Task: estimate the PET-OMat-S (machine-learned potential) result for Ti2CTe2 (I4/mmm) (remark: doubtful: it includes the strain energy of another functional's geometry).
Answer: energy of formation -0.51 eV per atom